Q: What does PBE0-D3(BJ) give for gaseous PtBr (remark: spin-orbit coupling is treated only roughly)?
A: The d(Pt-Br), centre to ligand is 2.266 Å, the intrinsic atomic orbital partial charge on the central platinum is 0.21 e and the net Bader charge on the Pt center is 0.19 e.